Computed values

With DFT (r2SCAN), we obtain for Ga17Al12 in I-43m a Drude plasma energy ħΩ_p of 6.27 eV, an rms electron group velocity at E_F of 7.85 ×10⁵ m/s and a ρ_0 × λ of 10.9 ×10⁻¹⁶ Ω m². With DFT (r2SCAN), we obtain for Ba(O2)2 in C2/c a Drude plasma energy ħΩ_p of 1.31 eV, an rms electron group velocity at E_F of 1.63 ×10⁵ m/s, a ρ_0 × λ of 50.6 ×10⁻¹⁶ Ω m², a plasma frequency along the direction where it is lowest of 0.94 eV, a ħω_p (max) of 1.82 eV and a ρ_0λ along the best axis of 27.9 ×10⁻¹⁶ Ω m². Calculations on tetragonal GaFe4Ti5 in P4/mmm, no. 123 with DFT (r2SCAN) yield a Drude plasma energy ħΩ_p of 3.70 eV, an rms electron group velocity at E_F of 3.75 ×10⁵ m/s, a ρ_0 × λ of 15.5 ×10⁻¹⁶ Ω m², a plasma frequency along the direction where it is lowest of 2.34 eV, a ħω_p (max) of 4.21 eV and a ρ_0λ along the best axis of 12.3 ×10⁻¹⁶ Ω m². Calculations on tetragonal In3RuSc4 in P4/mmm, no. 123 with DFT (r2SCAN) yield a Drude plasma energy ħΩ_p of 3.36 eV, an rms electron group velocity at E_F of 4.88 ×10⁵ m/s, a ρ_0 × λ of 24.4 ×10⁻¹⁶ Ω m², a plasma frequency along the direction where it is lowest of 2.90 eV, a ħω_p (max) of 3.56 eV and a ρ_0λ along the best axis of 23.3 ×10⁻¹⁶ Ω m². Calculations on TiPd14Cu in P4/mmm with DFT (r2SCAN) yield a Drude plasma energy ħΩ_p of 4.48 eV, an rms electron group velocity at E_F of 3.51 ×10⁵ m/s, a ρ_0 × λ of 10.3 ×10⁻¹⁶ Ω m², a plasma frequency along the direction where it is lowest of 3.90 eV, a ħω_p (max) of 4.75 eV and a ρ_0λ along the best axis of 9.51 ×10⁻¹⁶ Ω m². With r2SCAN+rVV10, we obtain for YHgTc2O8 in P-3m1 a Drude plasma energy ħΩ_p of 1.21 eV, an rms electron group velocity at E_F of 1.70 ×10⁵ m/s, a ρ_0 × λ of 60.1 ×10⁻¹⁶ Ω m², a plasma frequency along the direction where it is lowest of 0.74 eV, a ħω_p (max) of 1.39 eV and a ρ_0λ along the best axis of 47.0 ×10⁻¹⁶ Ω m². With DFT (r2SCAN), we obtain for triclinic Ni2Co7Fe in P-1, no. 2 a Drude plasma energy ħΩ_p of 6.25 eV, an rms electron group velocity at E_F of 4.35 ×10⁵ m/s, a ρ_0 × λ of 8.58 ×10⁻¹⁶ Ω m², a plasma frequency along the direction where it is lowest of 6.07 eV, a ħω_p (max) of 6.38 eV and a ρ_0λ along the best axis of 7.86 ×10⁻¹⁶ Ω m². With DFT (r2SCAN), we obtain for LaMn4Si2 in Cmmm a Drude plasma energy ħΩ_p of 3.05 eV, an rms electron group velocity at E_F of 3.56 ×10⁵ m/s, a ρ_0 × λ of 20.5 ×10⁻¹⁶ Ω m², a plasma frequency along the direction where it is lowest of 2.89 eV, a ħω_p (max) of 3.19 eV and a ρ_0λ along the best axis of 19.0 ×10⁻¹⁶ Ω m². With DFT (r2SCAN), we obtain for HfTaMn2Ir2Al2 in P-4m2 a Drude plasma energy ħΩ_p of 2.13 eV, an rms electron group velocity at E_F of 2.29 ×10⁵ m/s, a ρ_0 × λ of 26.3 ×10⁻¹⁶ Ω m², a plasma frequency along the direction where it is lowest of 2.01 eV, a ħω_p (max) of 2.19 eV and a ρ_0λ along the best axis of 25.7 ×10⁻¹⁶ Ω m². With DFT (r2SCAN), we obtain for MoZn3 in P63/mmc a Drude plasma energy ħΩ_p of 1.85 eV, an rms electron group velocity at E_F of 3.32 ×10⁵ m/s, a ρ_0 × λ of 65.1 ×10⁻¹⁶ Ω m², a plasma frequency along the direction where it is lowest of 1.49 eV, a ħω_p (max) of 2.43 eV and a ρ_0λ along the best axis of 48.0 ×10⁻¹⁶ Ω m². With DFT (r2SCAN), we obtain for tetragonal CrPdO4 in I41md, no. 109 a Drude plasma energy ħΩ_p of 1.23 eV, an rms electron group velocity at E_F of 1.74 ×10⁵ m/s, a ρ_0 × λ of 58.9 ×10⁻¹⁶ Ω m², a plasma frequency along the direction where it is lowest of 1.16 eV, a ħω_p (max) of 1.26 eV and a ρ_0λ along the best axis of 57.5 ×10⁻¹⁶ Ω m². Calculations on tetragonal Ir2HfCa in P4/mmm, no. 123 with DFT (r2SCAN) yield a Drude plasma energy ħΩ_p of 5.41 eV, an rms electron group velocity at E_F of 8.48 ×10⁵ m/s, a ρ_0 × λ of 14.7 ×10⁻¹⁶ Ω m², a plasma frequency along the direction where it is lowest of 5.02 eV, a ħω_p (max) of 6.10 eV and a ρ_0λ along the best axis of 10.9 ×10⁻¹⁶ Ω m². Calculations on Sr5Al4 in C2/m with DFT (r2SCAN) yield a Drude plasma energy ħΩ_p of 2.04 eV, an rms electron group velocity at E_F of 2.90 ×10⁵ m/s, a ρ_0 × λ of 36.8 ×10⁻¹⁶ Ω m², a plasma frequency along the direction where it is lowest of 1.67 eV, a ħω_p (max) of 2.51 eV and a ρ_0λ along the best axis of 25.0 ×10⁻¹⁶ Ω m². With DFT (r2SCAN), we obtain for monoclinic Ga4Mg2Y in C2/c, no. 15 a Drude plasma energy ħΩ_p of 3.92 eV, an rms electron group velocity at E_F of 5.39 ×10⁵ m/s, a ρ_0 × λ of 19.4 ×10⁻¹⁶ Ω m², a plasma frequency along the direction where it is lowest of 2.73 eV, a ħω_p (max) of 4.97 eV and a ρ_0λ along the best axis of 13.1 ×10⁻¹⁶ Ω m². With r2SCAN+U+rVV10, we obtain for trigonal IrMnBr6 in P-31m, no. 162 a Drude plasma energy ħΩ_p of 1.37 eV, an rms electron group velocity at E_F of 1.94 ×10⁵ m/s, a ρ_0 × λ of 56.0 ×10⁻¹⁶ Ω m², a plasma frequency along the direction where it is lowest of 1.01 eV, a ħω_p (max) of 1.90 eV and a ρ_0λ along the best axis of 31.7 ×10⁻¹⁶ Ω m². Calculations on tetragonal Ir9NiCr2 in P4/mmm, no. 123 with DFT (r2SCAN) yield a Drude plasma energy ħΩ_p of 6.09 eV, an rms electron group velocity at E_F of 4.89 ×10⁵ m/s, a ρ_0 × λ of 7.12 ×10⁻¹⁶ Ω m², a plasma frequency along the direction where it is lowest of 5.08 eV, a ħω_p (max) of 6.54 eV and a ρ_0λ along the best axis of 6.15 ×10⁻¹⁶ Ω m².